Simulation summary

bare wurtzite ZnO(10-10), surface Zn atom (bonded to 3 O, and to N of the adsorbate; 0.3 Å above the adsorbate-free surface's top heavy atom) beside the adsorbed product of the step SiH2(NEt2)2 → SiH2(NEt2)* + NEt2*, coverage 0.75 per nm² by r²SCAN ΔSCF on r²SCAN+rVV10 geometries (remark: its lab check passed, but had no case like this; its calibration, in a metal, may not carry over; the product may have lower forms) → Zn 2p3/2 core-level binding energy (CLBE, from the surface's pre-adsorption vacuum level, aligned to one measured peak) 1027.02 eV